Computed values

r2SCAN+rVV10 gives an intact Al-Sn bond near the interface of a-Al2O3 on SnO(001) (0.7 Å into the SnO from interface 1, total charge 0, reaction: Al-Sn + HCl → Al-Cl + H-Sn) (remark: one path at one site in one model; only H's modes are counted; not checked against measurements) a zero-point energy of the transition state minus that of the reactant state, with hydrogen of -0.081 eV, a zero-point energy of the transition state minus that of the reactant state, with deuterium of -0.057 eV, a zero-point vibrational energy correction to the reverse activation barrier, ordinary hydrogen (¹H) of -0.085 eV, a ZPE(transition state) − ZPE(final state) for deuterium of -0.060 eV, a ΔE_ZPE (reaction, H) of 0.003 eV and a reaction-energy shift from zero-point motion for ²H of 0.002 eV.